Computed values

With r2SCAN meta-GGA, we obtain for a random solid solution of Pd0.5Al0.5F3 [#167] a mixing energy of 45.0 meV/atom, an interaction parameter of 0.720 eV per shared site, a net spin moment of 0.13 μB/atom, a density of 4.44 g/cm³ and a volume above Vegard's law of -1.8 %.
Calculations on the half-Heusler IrMnSb(100) surface (terminated by MnSb over Ir) with r2SCAN meta-GGA yield a work function of 4.16 eV.
With r2SCAN meta-GGA, we obtain for a V_N^{0} center in CrSr2N3 [#2] (Wyckoff position 2i (0.31, 0.92, 0.49), N-rich limit) a unrelaxed formation energy of 3.20 eV and a change of net moment of 1 μB.
With r2SCAN+U, we obtain for the β-manganese pyrovanadate(111) surface [#12] (terminated by O over O, from the bulk band edges) an electron affinity of 5.39 eV. When Mn2V2O7 (phase not stated) is measured, the electron affinity is 3.9 eV (intrinsically n-doped film, UPS and optical gap).
With r2SCAN+rVV10 with HSE06 band edges, we obtain for a V_Cu center in Ga3Cu3Te4Se2 [#5] (Wyckoff 4c, x = 0.04, y = 0, z = 0.29, in the chemical potential limit that most favors the defect) a formation energy with Fermi level at valence band top (charge 0) of 0.34 eV and a formation energy with Fermi level at valence band top (charge -1) of 0.37 eV.
Calculations on a N_S center in IrPS [#198] (in the growth environment that most promotes this defect) with r2SCAN with HSE06 band edges yield a formation energy with Fermi level at valence band top (charge +1) of 3.39 eV, a formation energy with Fermi level at valence band top (charge 0) of 2.89 eV and a formation energy with Fermi level at valence band top (charge -1) of 3.56 eV.
With r2SCAN meta-GGA, we obtain for the Pd7Ca3Si4(001) surface [#12] (terminated by a half-occupied layer of Pd over Pd and Ca) a work function of 3.74 eV.
Calculations on the (001) surface of Zn3Al5 [P4/mmm] (ending in Zn over Zn and Al and, on the other side, ending in Zn over Al) with r2SCAN meta-GGA yield a mean surface energy of 1.07 J/m² and a mean tensile surface stress averaged over directions of 1.9 N/m.
Calculations on a V_In^{0} center in Heusler InNi2Mg [#225] (at the In-rich extreme) with r2SCAN meta-GGA (remark: ends as Ni on In's site beside a vacancy of Ni) yield a defect formation energy of 1.47 eV.
Calculations on tetragonal platinum monoxide with r2SCAN meta-GGA yield a computed band gap with spin-orbit coupling of 0.00 eV. In the lab, PtO (phase not stated) shows a band gap of 1.3 eV (anodic passive film on the metal).
With r2SCAN meta-GGA, we obtain for Sn at infinite dilution in Al9Ir2Ba [#191] (remark: it replaces Al; with a chemical potential of -0.39 eV for the replaced atom) a heat of solution from its element of -0.17 eV.
With r2SCAN meta-GGA, we obtain for the AlPdPt2(010) surface [#69] (terminated by Pd2Al2 over Pt) a work function of 4.69 eV.
Calculations on a random solid solution of Fe0.375Ga0.625P [#216] with r2SCAN meta-GGA yield a mean sizes of spin moments in atomic spheres (Fe) of 3.25 μB.
Calculations on the FeNb4Ta5(001) surface [#123] (terminated by Nb over Ta, Nb and Ta) with r2SCAN meta-GGA yield a work function of 3.73 eV.
Calculations on a random solid solution of Cu0.062Ge0.938Se [#62] with r2SCAN+rVV10 yield a mixing energy of 18.3 meV/atom, an interaction parameter of 0.623 eV per shared site, a net spin moment of 0.00 μB/atom, a density of 5.31 g/cm³ and a volume above Vegard's law of 1.1 %.
Calculations on Y3BiO3 [C2/m] with r2SCAN with HSE06 band edges yield a p type limit above valence band of -1.34 eV and a n type limit below conduction band of 0.22 eV.
With HSE06 hybrid DFT, we obtain for the fluorite calcium fluoride(110) surface (terminated by a half-occupied layer of CaF2 over CaF2, from the bulk band edges) an electron affinity of -0.58 eV.
Calculations on the RhPd2Te4(110) surface [#12] (terminated by Te over Pd) with r2SCAN meta-GGA yield a work function of 4.90 eV.
Calculations on a V_Pd center in Pt2PdMgO6 [#65] with r2SCAN with HSE06 band edges yield a transition level above valence band (0/-1) of 0.31 eV, a transition level below conduction band (0/-1) of 1.86 eV, a transition level above valence band (-1/-2) of 0.74 eV and a transition level below conduction band (-1/-2) of 1.43 eV.
Calculations on the (011) surface of thorium diselenide (ThSe2) [#62] (terminated by Se over Se and Th) with r2SCAN+rVV10 yield a tensile surface stress averaged over directions of 1.1 N/m.
Calculations on the Sn3La5O(100) surface [#140] (terminated by La2Sn over LaSnO) with r2SCAN meta-GGA yield an outer atoms move out from slab middle (Sn) of -0.17 Å and an outer atoms move out from slab middle (La) of -0.18 Å.
With r2SCAN on a learned potential's paths, we obtain for migration of the N vacancy in NbTi3N4 [#221] (path: the easiest) a migration barrier of 2.89 eV.
With r2SCAN meta-GGA, we obtain for the V2CoS4(100) surface [#12] (terminated by a half-occupied layer of Co over S) a tensile surface stress averaged over directions of -0.3 N/m.
Calculations on a H_i center in luzonite-type GaIn3As4 [#215] (in the growth environment that most promotes this defect) with r2SCAN+rVV10 with HSE06 band edges yield a formation energy with Fermi level in mid gap of 1.55 eV.
With r2SCAN meta-GGA, we obtain for the arsenic–magnesium anti-site defect pair in MgAs2 [#98] (charge: 0) an energy to exchange two nearby atoms of 2.66 eV.
Calculations on a N_O center in CdMgO2 [#160] (Wyckoff 3a (0, 0, 0.89), at the chemical potential limit that most favors the defect) with r2SCAN with HSE06 band edges yield a formation energy with Fermi level at valence band top (charge +1) of 2.50 eV, a formation energy with Fermi level at valence band top (charge 0) of 3.41 eV and a formation energy with Fermi level at valence band top (charge -1) of 5.39 eV.
Calculations on the (100) surface of strontium orthostannate (Sr2SnO4) [#138] (terminated by a half-occupied layer of O over O, from the bulk band edges) with HSE06 hybrid DFT yield an ionization energy of 7.05 eV.
Calculations on the RbSbBrF3(010) surface [#2] (terminated by F over Rb, from the bulk band edges) with HSE06 hybrid DFT yield an electron affinity of 2.16 eV.
Calculations on a V_Co^{0} center in CoFe7 [#229] (at the Co-rich extreme) with r2SCAN meta-GGA yield a defect formation energy of 2.79 eV.
With r2SCAN+U, we obtain for Mn3BaO6 [#12] a volume of 11.7 Å³/atom.
Calculations on a N_O center in Ruddlesden-Popper ZrBa2O4 [#139] (4c site (0, 0.5, 0)) with r2SCAN with HSE06 band edges (remark: further charges may be stable) yield a transition level above valence band (+3/+2) of 1.08 eV, a transition level below conduction band (+3/+2) of 3.52 eV, a transition level above valence band (+2/0) of 1.47 eV, a transition level below conduction band (+2/0) of 3.13 eV, a transition level above valence band (0/-1) of 1.87 eV and a transition level below conduction band (0/-1) of 2.73 eV.
With HSE06 hybrid DFT, we obtain for the (101) surface of C10H8Cl2N2OPb [C2] (ending in H over H and HCl, from the bulk band edges) an electron affinity of 3.09 eV.